Calculated properties

3C-SiC, B atom occupying a Si lattice site (BSi) | DFT-r2SCAN | nearest-neighbour distance dNN of B (neighbour: C), charge 0 1.67 Å | boron displacement from the lattice site in the 0 charge state 0.28 Å